First-principles data

interstitial H near the interface of SiO2 on Si0.75Ge0.25(001) strained to Si (5.4 Å into the amorphous SiO2 from interface 1, bonded to 1 O at charge +1, bonded to 1 Si at charge -1, Fermi level at the VBM of Si0.75Ge0.25, against H2 molecules) was studied in hybrid DFT (HSE06) (remark: one site in one model; not checked against measurements), where its formation energy of the +1 charge state equals 1.46 eV and its formation energy of the 0 charge state equals 2.29 eV.